Tersoff (force field) gives 2H-Ge (P = 1.5 GPa) a H − H_diamond of 0.000 meV/atom.